Formula	Space group	Case	Functional	E_vac − E_VBM [eV]
InYBa₂Te₅	Cmc2₁	(100) facet, InYBa2Te5-terminated, with InYBa2Te5 beneath, from the bulk band edges	r2SCAN+rVV10	4.8
Al₂IrRhFe₂Ti₂	P4̄m2	(100) facet, TiFeIrAl-terminated, with TiFeRhAl beneath, from the bulk band edges	r2SCAN	4.5
La2NiMnO6	P21/c	(10-1) surface, ending in O over O and O, from the bulk band edges	r2SCAN+U	5.9
monoclinic copper niobate	P2₁/c	(001) facet, O-terminated, with 2 O beneath, from the bulk band edges	HSE06	8.8